Simulation summary

| formula | space group | system | theory | remark | result |
|---|---|---|---|---|---|
| wurtzite aluminum nitride | - | Li_Al-C_N, charge 0, spin 1/2, about Cs symmetry, nucleus: N with 4 Al at 1.88 to 1.92 Å, 3.3 Å from the atom with the most spin, mean of 2 alike | DD-PBE0 on HSE06 geometries | this charge is never the stable one; the sign means little, as η is near 1 | quadrupole coupling eQVzz/h of ¹⁴N -0.51 MHz |
| h-boron nitride | P6₃/mmc | Be_B-B_N, at the measured lattice, charge 0, spin 1/2, about Cs symmetry, nucleus: N with 3 B at 1.41 to 1.46 Å, 2.66 Å from the atom with the most spin, mean of 2 alike | DD-PBE0 on HSE06 geometries | the sign means little, as η is near 1 | quadrupole coupling eQVzz/h of ¹⁴N -0.52 MHz |
| wurtzite GaN | P63mc | Ge on Ga's site next to interstitial N, charge +1, spin 1/2, about C1 symmetry, nucleus: N with 4 Ga at 1.93 to 1.96 Å, 2.82 Å from the atom with the most spin | r2SCAN on HSE06 geometries | - | quadrupole coupling eQVzz/h of ¹⁴N 0.45 MHz; net spin on the atom (in its Voronoi cell) 0.041 electrons |